First-principles data

Calculations on potassium sodium chloride (KNa$_3$Cl$_4$) (Pm$\bar{3}$m) with DFT-PBE yield a speed of sound (shear waves, polycrystal) of 2.497 km s⁻¹ and a Debye temperature derived from elastic moduli of 279.6 K.
Calculations on Pb$_4$SeS$_3$ (Pm$\bar{3}$m) with PET-OMAD-S (machine-learned potential) yield a speed of sound (shear waves, polycrystal) of 1.767 km s⁻¹ and a Debye temperature derived from elastic moduli of 197.3 K.
With DFT-PBEsol, we obtain for Na3Li3Sb2 (P-6m2) a speed of sound (shear waves, polycrystal) of 2.128 km s⁻¹ and a Debye temperature derived from elastic moduli of 243.0 K.
With PET-OMAD-S (machine-learned potential), we obtain for Cu3AgI4 (P-43m) a speed of sound (shear waves, polycrystal) of 1.367 km s⁻¹ and a Debye temperature derived from elastic moduli of 151.1 K.
Calculations on 2H-Si ((10$\bar{1}$0)-plane biaxial strain: +1.5%) with DFT-PBEsol yield a speed of sound (shear waves, polycrystal) of 5.147 km s⁻¹ and a Debye temperature derived from elastic moduli of 619.2 K. Experiment gives unstrained Si (Fd-3m) a transverse speed of sound of 5.35 km/s (298 K, isotropic average from elastic moduli). Experiment gives unstrained Si (phase not stated) a Debye temperature of 645 K (low-temperature value).
Calculations on intermetallic Ir$_3$Pt (Pm$\bar{3}$m) with PET-OMAD-S (machine-learned potential) yield a speed of sound (shear waves, polycrystal) of 2.972 km s⁻¹ and a Debye temperature derived from elastic moduli of 405.0 K.
Calculations on sphalerite ZnTe ((001)-plane biaxial strain: +0.8%) with DFT-PBEsol yield a speed of sound (shear waves, polycrystal) of 2.053 km s⁻¹ and a Debye temperature derived from elastic moduli of 224.4 K. Experimentally, unstrained ZnTe (cubic, F-43m) has a Debye temperature of 225 K (single crystal).
Calculations on w-AlN with DFT-PBEsol yield a speed of sound (shear waves, polycrystal) of 6.077 km s⁻¹ and a Debye temperature derived from elastic moduli of 918.9 K. In experiments on it, the transverse speed of sound is 6333 m/s (wurtzite) and the Debye temperature is 1150 K (wurtzite).
Calculations on yttrium aluminum nitride (YAlN$_2$) (P3m1) ((0001)-plane biaxial strain: +1%) with DFT-PBEsol yield a speed of sound (shear waves, polycrystal) of 3.224 km s⁻¹ and a Debye temperature derived from elastic moduli of 445.7 K.
With DFT-PBEsol, we obtain for intermetallic CdPb (P4/mmm) a speed of sound (shear waves, polycrystal) of 0.952 km s⁻¹ and a Debye temperature derived from elastic moduli of 108.6 K.
With DFT-PBEsol, we obtain for TaW2 (I4/mmm) a speed of sound (shear waves, polycrystal) of 2.626 km s⁻¹ and a Debye temperature derived from elastic moduli of 344.9 K.
With DFT-PBEsol, we obtain for Ge$_3$Si (P$\bar{4}$m2) ((001)-plane biaxial strain: -1.5%) a speed of sound (shear waves, polycrystal) of 3.384 km s⁻¹ and a Debye temperature derived from elastic moduli of 400.8 K.
Calculations on ScAlN2 (P3m1) (+0.8% biaxial strain in the (0001) plane) with DFT-PBEsol yield a speed of sound (shear waves, polycrystal) of 4.171 km s⁻¹ and a Debye temperature derived from elastic moduli of 604.1 K.
Calculations on intermetallic TaMo$_3$ (Cmmm) with DFT-PBEsol yield a speed of sound (shear waves, polycrystal) of 3.054 km s⁻¹ and a Debye temperature derived from elastic moduli of 404.9 K.
With DFT-PBEsol, we obtain for intermetallic TiMo$_3$ (Cmmm) a speed of sound (shear waves, polycrystal) of 3.256 km s⁻¹ and a Debye temperature derived from elastic moduli of 436.3 K.
Calculations on intermetallic CoIr$_2$Al$_3$ (P$\bar{3}$m1) with PET-OMAD-S (machine-learned potential) yield a speed of sound (shear waves, polycrystal) of 2.965 km s⁻¹ and a Debye temperature derived from elastic moduli of 421.7 K.
With DFT-PBEsol, we obtain for GaAlN2 (R3m) a speed of sound (shear waves, polycrystal) of 4.848 km s⁻¹ and a Debye temperature derived from elastic moduli of 722.7 K.
Calculations on sodium lithium yttrium sulfide (Na$_2$LiY$_3$S$_6$) (C2/m) with PET-OMAD-S (machine-learned potential) yield a speed of sound (shear waves, polycrystal) of 2.905 km s⁻¹ and a Debye temperature derived from elastic moduli of 345.9 K.
Calculations on cubic GaAs (uniaxial strain ε = -0.5% along [110]) with DFT-PBEsol yield a speed of sound (shear waves, polycrystal) of 2.850 km s⁻¹ and a Debye temperature derived from elastic moduli of 332.9 K. In experiments on unstrained GaAs (F-43m), the transverse speed of sound is 3.35 km/s (single crystal, 300 K, piezoelectrically active shear mode) and the Debye temperature is 344 K (0 K).
Calculations on HfTi3B8 (P6/mmm) with DFT-PBEsol yield a speed of sound (shear waves, polycrystal) of 6.374 km s⁻¹ and a Debye temperature derived from elastic moduli of 1009 K.
With DFT-PBEsol, we obtain for GaBP$_2$ (P3m1) ((0001)-plane biaxial strain: +1%) a speed of sound (shear waves, polycrystal) of 4.599 km s⁻¹ and a Debye temperature derived from elastic moduli of 602.1 K.
Calculations on sodium lithium selenide (NaLi$_7$Se$_4$) (P$\bar{4}$3m) with PET-OMAD-S (machine-learned potential) yield a speed of sound (shear waves, polycrystal) of 2.722 km s⁻¹ and a Debye temperature derived from elastic moduli of 338.2 K.
With PET-OMAD-S (machine-learned potential), we obtain for BaSr$_3$N$_2$Br$_2$ (Pm) a speed of sound (shear waves, polycrystal) of 2.290 km s⁻¹ and a Debye temperature derived from elastic moduli of 259.3 K.
Calculations on Mg8SiGe3 (Pm-3m) with DFT-PBEsol yield a speed of sound (shear waves, polycrystal) of 3.874 km s⁻¹ and a Debye temperature derived from elastic moduli of 458.2 K.